Simulation summary

We ran LAK ΔSCF on r2SCAN geometries on a Ta atom (bonded to 1 O at 2.21 Å, 5 N at 2.22 to 2.32 Å and 1 Ta at 2.78 Å; in the electrode's outer plane) in a stack of TaN–monoclinic HfO₂–TaN junction with all three layers (001)-oriented (remark: atoms' shifts narrowly missed their lab check; one small model of the interface; the stack has a lower, rebuilt form) and found that its EB^F(Ta 4f, solid) − EB^V(Ta 4f, TaF₅ gas) is -11.66 eV and its XPS binding-energy shift of Ta 4f referenced to the average line in the electrode's interior is 0.21 eV.